DFT results

(0001) face of wurtzite-structure ZnO after hydroxylation, carrying 5.6 OH bridges per nm², surface Zn atom (bonded to 3 O, and to N of the adsorbate; 1.2 Å below the adsorbate-free surface's top heavy atom) beside intact adsorbed SiMe3(NMe2), θ = 0.92 nm⁻²; PBEsol ΔSCF on r2SCAN+rVV10 geometries (remark: its lab check passed, but had no case like this; the slab has an unscreened polarization field; the slab's own field lowers the top's lines by roughly 0.2 eV against the substrate's; its calibration, in a metal, may not carry over; a bond of the surface opens); Zn 2p3/2 core-level binding energy (CLBE, from the surface's pre-adsorption vacuum level, aligned to one measured peak): 1024.71 eV